Calculated properties

Compound; Symmetry; Case; Functional; Remark; Result
SrCaN4; C2; point defect Ba_Ca, with 25% barium; GGA-PBEsol; -; density of states N(E) averaged over approximately EF ± 0.4 eV 0.454 states/eV per atom
SmCsSe2; R-3m; -; HISS; -; computed band-gap energy 0.00 eV
Co2AgAl; P-6m2; -; EAM (force field); without LO-TO splitting; ω_max(Γ) 299 1/cm
Zr2NbCN2; P-3m1; Si substituting for C, 25% Si; GGA-PBEsol; -; density of states N(E) averaged over approximately EF ± 0.4 eV 0.340 states/eV per atom
RuPdGa2; P4/mmm; -; r²SCAN; -; "lattice parameter along the a axis 3.057 Å; c lattice constant 5.958 Å; D_calc 10.34 g cm⁻³; mean NN distance 2.602 Å; separation of the closest pair of atoms 2.577 Å"
LiLa2FeO6; R-3; point defect S_O, 1/24 substitution; HSE; "not the ground state; doubtful: it includes the strain energy of another functional's geometry"; substitution energy E_sub 3.59 eV
Ga6AlAs7; Imm2; point defect V_Ga⁰ (site 3 of 3), relative to the pure elements, supercell of 28 atoms; HSE; doubtful: it includes the strain energy of another functional's geometry; formation energy E_f 4.26 eV
YTaIr2Sb2; Pmn21; -; SCAN+rVV10; doubtful: it includes the strain energy of another functional's geometry; formation enthalpy -0.92 eV/atom
InAl3N3P; Pm; neutral P-on-N antisite (site 3 of 3), 32-atom cell, from the pure elements; HSE; doubtful: it includes the strain energy of another functional's geometry; formation energy E_f 1.60 eV
Sc2PdCu2; I4/mmm; (101) surface, 9.6 Å film; r2SCAN+SOC; -; work function Φ 3.34 eV
chalcopyrite ZnGeSb2; -; -; mBEEF; -; formation enthalpy -0.03 eV/atom
CsLiTiF6; P312; (11-20) surface, 5.3 Å film; r²SCAN; -; electron affinity χ 3.75 eV
Ba5Bi3O; Fmmm; -; r2SCAN+D3(BJ); -; density of states N(E) averaged over approximately EF ± 0.4 eV 0.249 states/eV per atom
YAgSSe; P21; -; GGA-PBEsol; -; K0 64 GPa
NdCo2As2; I4/mmm; -; OFR2; -; "density of states N(E) averaged over approximately EF ± 0.2 eV 1.401 states/eV per atom; spin polarization near the Fermi level 64.94 %; maximum local spin moment 2.586 Bohr magnetons"
Hf2Ta2C3N; Pmmm; point defect V_Ta⁰, relative to the pure elements, supercell of 32 atoms; GGA-PBEsol; -; formation energy E_f 4.43 eV
MnNiCl6; P-31m; -; HSE; -; "computed largest energy gap near the Fermi level 1.876 eV; computed E_gap (HOMO-LUMO) 1.876 eV; maximum local spin moment 3.268 Bohr magnetons"
CsAgCl3; I4/mmm; point defect V_Ag⁰ (4-fold site), relative to the pure elements, supercell of 40 atoms; SevenNet-l3i5 (machine-learned potential); -; formation energy E_f 1.47 eV
Li2TlAlSe4; I-4; point defect V_Li⁰ (site 2 of 2), 32-atom supercell; SOGGA; -; "net μ_spin per cell 0.999 Bohr magnetons; maximum local spin moment 0.126 Bohr magnetons"
Ti2Te3(010) surface; C2/m; t_film = 5.6 Å; HSE12s; doubtful: it includes the strain energy of another functional's geometry; specific surface energy 0.62 J/m²
2H-YCuO2; -; point defect P_Cu, 1/8 substitution; GGA-PBEsol; -; "net μ_spin per cell 2 Bohr magnetons; maximum local spin moment 0.452 Bohr magnetons"
CaSn2; R-3m; -; r²SCAN; -; density of states N(E) averaged over approximately EF ± 0.4 eV 0.187 states/eV per atom
Ti3RhZn2; P4mm; -; SevenNet-0 (machine-learned potential); -; softest optical mode frequency at q = 0 (negative if unstable) 79.72 1/cm
Cd3O2S; Cc; Au substituting for Cd (next to 3 O), 1 in 18; BEEF-vdW; -; computed E_gap (HOMO-LUMO) 0.161 eV
BaSiSe3(001) surface; C2/m; t_film = 10.7 Å; GGA-PBEsol; -; specific surface energy 0.15 J/m²
gamma-Y2Si2O7; -; point defect Cd_Y, 1/8 substitution; GGA-PBEsol; -; "net μ_spin per cell 1 Bohr magnetons; maximum local spin moment 0.140 Bohr magnetons"
Cs2AuMnBr6; I4/mmm; -; r²SCAN; -; "lattice parameter along the a axis 7.901 Å; c lattice constant 10.84 Å"
Hf6InGaN; P3m1; -; rev-vdW-DF2; -; computed band-gap energy 0.00 eV
ScO(11-20) surface; R-3m; t_film = 9.8 Å; HSE; -; work function Φ 2.62 eV
V4C2PS; P-6m2; B substituting for C, 1 in 8; r²SCAN; -; "lattice parameter along the a axis 3.099 Å; c lattice constant 10.73 Å; average distance from the impurity site to the 6 nearest atoms 2.125 Å; volumetric strain based on volume per atom 0.356 %"
SrMg4Ag2; P42/mnm; -; HSE12s; -; computed band-gap energy 0.00 eV
Sc6CoAg2; Amm2; point defect Zr_Sc (site 2 of 4), 1/18 substitution; r²SCAN; -; density of states N(E) averaged over approximately EF ± 0.4 eV 1.272 states/eV per atom